Calculated properties

* Mo3V4Ti in P4/mmm, #123: r2SCAN meta-GGA bulk modulus 189 GPa
* GeAs2Te4 in Pnma, #62: r2SCAN+rVV10 bulk modulus 26 GPa
* CuIn2AsS2 in I-4m2: r2SCAN meta-GGA bulk modulus 66 GPa
* ordered Mg0.5Hg0.5Te in P-4m2, #115: r2SCAN+rVV10 bulk modulus 40 GPa
* Sc4SnAsSe2 in P2/m: r2SCAN meta-GGA bulk modulus 78 GPa
* RuLaPF in P4/nmm, #129: r2SCAN meta-GGA bulk modulus 131 GPa
* Al3LaGe2 in P63/mmc, #194: r2SCAN meta-GGA bulk modulus 74 GPa
* TlBiP2S6 in P21: r2SCAN meta-GGA bulk modulus 18 GPa